DFT results

hexagonal MgAg2In (space group No. 194) by r2SCAN -> permittivity at 633 nm (ε1) -12, permittivity at 633 nm (ε2) 29
tetragonal YPdAg (space group No. 107) by r2SCAN -> permittivity at 633 nm (ε1) -2.4, permittivity at 633 nm (ε2) 6.0
hexagonal LaNiAs (space group No. 194) by r2SCAN -> permittivity at 633 nm (ε1) 6.8, permittivity at 633 nm (ε2) 18
tetragonal Zr4Ni3As8 (space group No. 115) by r2SCAN -> permittivity at 633 nm (ε1) -3.5, permittivity at 633 nm (ε2) 22
orthorhombic Nb12WAl3 (space group No. 47) by r2SCAN -> permittivity at 633 nm (ε1) -6.5, permittivity at 633 nm (ε2) 28
monoclinic Pt5In (space group No. 12) by r2SCAN -> permittivity at 633 nm (ε1) -14, permittivity at 633 nm (ε2) 20
orthorhombic Y4Bi3As (space group No. 65) by r2SCAN+rVV10 -> permittivity at 633 nm (ε1) 8.5, permittivity at 633 nm (ε2) 12
cubic MgIrPdAl (space group No. 216) by r2SCAN -> permittivity at 633 nm (ε1) -8.9, permittivity at 633 nm (ε2) 13